Computed values

[PBEsol] a-SiO2 with 4.1 surface OH sites per nm², band of the bend of OH bonded to Si (mixed with the Si-O stretch of OH bonded to Si; motion of the slab's own bonds; the 4th highest in wavenumber of 4 such; one mode per cell) at the reacting site after the step O-H* + O-MoCl4* → (O)2MoCl3* + HCl (earlier: MoCl5 binds at O-H and loses Cl as HCl), cell area 1.5 nm² (remark: not checked against measurements; one small patch, and a learned potential made the glass; the product may have lower forms): infrared intensity I_⊥ (per cell, field perpendicular to the surface plane) = 0.7 km/mol
[HSE06] corundum (Al2O3), C_Al–C_Al center, ground-state structure at each charge state q (remark: an unsure charge correction; not checked against measurements): relaxation volume of the defect with charge +4, electron chemical potential at the VBM = 8.1 Å^3, relaxation volume of the defect with charge +4, electron chemical potential at the CBM = 41.0 Å^3
[PBEsol] theta-TaN in P-6m2, hexagonal, Ga_Ta defect (remark: not checked against measurements): lowest eigenvalue of the elastic dipole tensor (positive for lattice expansion) = -0.8 eV, intermediate principal elastic dipole component (sign convention: positive = expansive) = -0.8 eV, largest eigenvalue of the defect force-dipole tensor (positive when the defect expands the lattice) = 4.6 eV
[rev-vdW-DF2] CHCHCC* on TiSi2(131) (C54 phase, Si/Ti termination, cell with a < b < c) (remark: this method missed its lab check): energy of formation from CH4(g) and H2(g) = 4.35 eV